Computed values

LDA predicts that BAlNP (space group Pmc21) (remark: doubtful: it includes the strain energy of another functional's geometry) has an E_f of -0.53 eV per atom.